r²SCAN+rVV10 run on freestanding (001)-oriented Hf0.5Zr0.5O2 thin film 6 cation layers thick, cut from the ferroelectric orthorhombic Pca2_1 phase, [001] polar axis, alternating Hf/Zr cation planes, OH⁻ adsorption on the positive face and H⁺ adsorption on the negative face, 2 of each per 53 Å² (1×2) cell (remark: not checked against measurements) finished: surface energy (mean of both faces, relative to the crystal and free H2O at 0 K) = 1.39 J/m², energy relative to the bulk monoclinic (P21/c) phase and free H2O at 0 K = 420.3 meV per cation, energy of the crystal that it was cut from relative to the bulk monoclinic (P21/c) phase = 39.3 meV per cation
HSE06 on r²SCAN+rVV10 geometries run on a free-standing (110) film of 6 cation layers cut from tetragonal (P42/nmc) ZrO2, indexed on a 3.6 × 3.6 × 5.2 Å cell, with 1 NH3 taken up on each face per 26 Å² cell (remark: not checked against measurements; it may have no barrier to the lower form; only metastable) finished: surface energy (mean of both faces, relative to the crystal and free NH3 at 0 K) = 1.23 J/m², energy relative to the bulk monoclinic (P21/c) phase and free NH3 at 0 K = 432.8 meV per cation, energy change from the bare film (per NH3 taken up, negative if favorable) = -0.922 eV
LDA on r²SCAN+rVV10 geometries run on a free-standing (110) film of 8 cation layers cut from polar orthorhombic (Pmn21) HfO2, indexed on a 3.4 × 5.1 × 3.8 Å cell, bare (remark: not checked against measurements) finished: surface energy (mean of both faces) = 1.58 J/m², energy relative to the bulk monoclinic (P21/c) phase = 387.7 meV per cation, energy of the crystal that it was cut from relative to the bulk monoclinic (P21/c) phase = 101.0 meV per cation, magnitude of the difference between its faces' vacuum levels = 0.01 eV